First-principles data

DD-PBE0 on HSE06 geometries run on rutile tin dioxide, In(Sn)-Sb(Sn) associate, charge +1, spin 1/2, about Cs symmetry, nucleus: Sn with 6 O at 1.99 to 2.15 Å, 2.15 Å from the atom with the most spin (remark: the isotropic part lacks core polarization) finished: isotropic ¹¹⁹Sn hyperfine coupling constant A_iso = 115 MHz, anisotropic part (A∥ − a)/2 of the ¹¹⁹Sn hyperfine interaction = 4.47 MHz